Calculated properties

rev-vdW-DF2 on r²SCAN+rVV10 geometries run on Si32C16O48H32 model of organosilicate glass (SiCOH) in which one bridge in four is CH2, one Ne atom (remark: not checked against measurements; the glass is a bond-switching model) finished: solution energy at the lowest site (from the free gas, negative if bound, median over 5 cells) = -0.07 eV
PBEsol ΔSCF on r²SCAN+rVV10 geometries run on α-cristobalite SiO2(101) with 4.9 Q³ silanols/nm², S atom (bonded to O and Si of the surface) of adsorbed atomic S, coverage 0.61 per nm² (remark: not checked against measurements; at best metastable, as a reacted form is lower; a bond of the surface opens) finished: core-level S 2p3/2 binding-energy shift (relative to S bonded to 2 H in gaseous H2S) = -0.70 eV